DFT results

crystal; space group; case; method; remark; result
Ag2Cu3; P4/nmm; Mg atom occupying an Ag lattice site (13-fold site), 1/16 substitution; r2SCAN meta-GGA; -; energy of substitution -0.5 eV
In3S5SeY3; Cm; -; DFT (PBEsol); doubtful; "average electronic part of the relative permittivity 9.762; mean long-wavelength refractive index 3.124"
ordered Mg0.25Cd0.75S0.75Se0.25; P3m1; neutral vacancy on the Cd sublattice (site 3 of 3), periodic cell with 32 atoms; r2SCAN meta-GGA; doubtful; "total spin magnetic moment of the cell 0.111 Bohr magnetons; maximum spin magnetic moment on a single atom 0.042 Bohr magnetons"
Pd8Pt; I4/mmm; (001) slab, 3.9 Å slab; BEEF-vdW; -; work function 5.3 eV
Al4NiRu3; I4/mmm; neutral Ru-on-Ni antisite, 32-atom host supercell, chemical potentials taken from the elemental phases; HSE06 hybrid DFT; doubtful: it includes the strain energy of another functional's geometry; defect formation enthalpy ΔH_f 0.3 eV
BaGa3Ir2; Cmcm; In atom occupying a Ga lattice site (6-fold site), 1/12 substitution; SevenNet-l3i5 (machine-learned potential); -; energy of substitution 0.9 eV
HfN4Nb2W; P-6m2; -; LAK; -; density of states N(E) averaged over approximately E_F ± 0.4 eV 0.347 states/eV per atom
BaLi2SiTe4; I-42m; neutral Si-on-Li antisite, periodic cell with 32 atoms; r2SCAN+D4; -; "calculated largest energy gap near the Fermi level 0.830 eV; calculated highest occupied to lowest unoccupied eigenvalue gap 0.000 eV"
Pd2Sc3; P4/mbm; (100) slab, 10.9 Å slab; r2SCAN meta-GGA; -; work function 3.6 eV
BaGa4Zn3; P4/mmm; neutral vacancy on the Ga sublattice, 32-atom host supercell, chemical potentials taken from the elemental phases; SG4; doubtful: it includes the strain energy of another functional's geometry; defect formation enthalpy ΔH_f 1.4 eV
RbAgSiF6; P312; neutral Si interstitial, 27-atom cell; HSEsol; -; "calculated largest energy gap near the Fermi level 2.094 eV; calculated highest occupied to lowest unoccupied eigenvalue gap 1.828 eV"
ordered Cd0.25Zn0.375Hg0.375S0.25Te0.75; C2; -; Stillinger-Weber (force field); -; "S-wave velocity of the polycrystalline material 1.782 km s⁻¹; θ_D from elastic constants 192.9 K"
Ag2SSe2; C2/m; -; DFT (PBEsol); -; V/N 23 Å³ per atom
BiSbSc2Te6; Pm; two-dimensional crystal, 1-layer slab; HSE06 hybrid DFT; doubtful; CBM depth below vacuum 4.6 eV
ordered In0.25Al0.75As0.75Sb0.25; R3m; (11-20) slab, 10.4 Å slab; DFT (PBEsol); -; valence band maximum below the vacuum level 5.0 eV
CaGe2Rh2; I4/mmm; neutral vacancy on the Ca sublattice, periodic cell with 25 atoms; HISS; -; density of states N(E) averaged over approximately E_F ± 0.4 eV 0.248 states/eV per atom
MoNb5; Cmmm; (010) slab, 20.5 Å slab; DFT (PBEsol); -; γ_surf 2.4 J m-2
AgHfInS3; Cmcm; (110) slab, 10.5 Å slab; DFT (PBEsol); -; valence band maximum below the vacuum level 5.2 eV
BiFrZn; P-6m2; (11-20) slab, 4.7 Å slab; HSE06 hybrid DFT; -; calculated bandgap energy 1.4 eV
MoN; P63/mmc; La substituting for Mo (site 1 of 2), 1 in 16; PBEsol+SOC; -; density of states N(E) averaged over approximately E_F ± 0.4 eV 0.412 states/eV per atom
RuIr2Si2; P-3m1; Pd substituting for Ir, 1 in 12; r2SCAN meta-GGA; -; "unit cell dimension a 3.970 Å; c 5.135 Å; mean dopant–neighbour distance over the 11 closest atoms 2.696 Å; volume change per atom 0.198 %"
ScAl2Si; I-4m2; (100) surface, 9.7 Å film; optB88-vdW; -; work function 4.0 eV
O2Pb; I4/m; (110) slab, 15.9 Å slab; r2SCAN meta-GGA; -; valence band maximum below the vacuum level 7.9 eV
AtCaHO; C2/m; (010) slab, 10.4 Å slab; PET-MAD-S 1.6 (machine-learned potential); -; γ_surf 0.4 J m-2
BaGd2O5Pd; P4/mbm; (101) slab, 4.4 Å slab; HSE06 hybrid DFT; doubtful: it includes the strain energy of another functional's geometry; γ_surf 1.1 J m-2
AlOZr6; R-3; -; SevenNet-0 (machine-learned potential); -; "elastic constant C11 89.64 GPa; elastic constant C12 58.81 GPa; elastic constant C13 44.74 GPa; elastic constant C33 111.6 GPa; elastic constant C44 -21.07 GPa"
C4Si2TiW; P3m1; (11-20) slab, 6.3 Å slab; r2SCAN meta-GGA; -; valence band maximum below the vacuum level 4.4 eV
ordered PtS0.2Se1.6Te0.2; P3m1; neutral Se-on-Pt antisite (site 1 of 5), periodic cell with 45 atoms; SCAN+rVV10; -; density of states N(E) averaged over approximately E_F ± 0.4 eV 0.219 states/eV per atom
Au2Ga2Sr; P4/nmm; -; optB88-vdW; -; density of states N(E) averaged over approximately E_F ± 0.4 eV 0.445 states/eV per atom
Sr2AlPbBi4; Pmma; -; MACE-MPA-0 (machine-learned potential); -; ω_max(Γ) of the simulation cell 147.0 1/cm
Ba2CuN2; I4/mmm; (100) slab, 6.0 Å slab; HSE06 hybrid DFT; doubtful: it includes the strain energy of another functional's geometry; γ_surf 0.9 J m-2
SnTe2; P6_3mc; S atom occupying a Te lattice site (site 1 of 2), 1/16 substitution; r2SCAN-L; doubtful: it includes the strain energy of another functional's geometry; energy of substitution -0.3 eV